Computed values

Q: What does HSE06 hybrid DFT give for the (010) surface plane of N₃ScW in P2₁/m (film 3.5 angstroms in thickness)?
A: The calculated minimum direct band gap is 2.420 eV.

Task: estimate the rSCAN result for C substituting for N (next to 3 Al and 1 Ga) in GaAl3N2P2 in Cm (1 in 8) (remark: doubtful: it includes the strain energy of another functional's geometry).
Answer: energy of substitution 1.97 eV